## P substituting for Si at the coincidence interface of Si-terminated NiSi2(111) with Si-terminated 3C-SiC(111), most stable site, one solute atom per 1.13 nm², matched at 9:13 surface cells, rotated by 13.9°, SiC strained by 2.9% and 2.9%
r2SCAN results
remark: an idealized interface, with no sites tried inside the SiC
shortest P-Ni distance from the solute: 2.27 Å
shortest P-Si distance from the solute: 2.30 Å
Bader charge of the P solute: -0.84 e
Voronoi volume of the P solute: 15.5 Å³